slab model of the orthorhombic Pbcn ZrO₂ (010) surface (free-standing, 2 cation layers), indexed with a = 5.0 Å, b = 5.6 Å, c = 5.2 Å, no adsorbates; PBEsol on r2SCAN+rVV10 geometries (remark: not checked against measurements; the Pbcn crystal isn't quite a minimum; the film left that phase as it relaxed, and what it became depends on the search); surface excess energy per unit area relative to the parent crystal, averaged over both sides: 1.145 J/m²; energy above the bulk monoclinic (P21/c) polymorph: 1091.1 meV per cation; vacuum-level difference ΔE_vac between the two sides (absolute value): 0.00 eV
6-cation-layer unsupported (101) slab of polar Pmn2_1 HfO₂, indexed on a 3.4 × 5.1 × 3.8 Å cell, with 1 × (OH⁻ added on the positive face and H⁺ added on the negative face) per 26 Å² cell, faces named by its polarization as cut; PBEsol on r2SCAN+rVV10 geometries (remark: not checked against measurements; the film left that phase as it relaxed, and what it became depends on the search); slab energy in excess of the bulk crystal and free H₂O at 0 K, divided by the total area of both surfaces: 1.251 J/m²; energy above the monoclinic bulk (space group P21/c), with H₂O referenced to the free molecule at 0 K: 455.2 meV per cation
unsupported (001) nanosheet comprising 2 cationic layers of t-Hf₀.₅Zr₀.₅O₂ (P42/nmc), indices in the a, b, c = 3.6, 3.6, 5.2 Å setting, Hf/Zr alternating plane by plane, after adsorption of 2 H₂O per side per 26 Å² cell; LDA on r2SCAN+rVV10 geometries (remark: not checked against measurements; the film left that phase as it relaxed, and what it became depends on the search); slab energy in excess of the bulk crystal and free H₂O at 0 K, divided by the total area of both surfaces: -0.660 J/m²; energy above the monoclinic bulk (space group P21/c), with H₂O referenced to the free molecule at 0 K: -443.3 meV per cation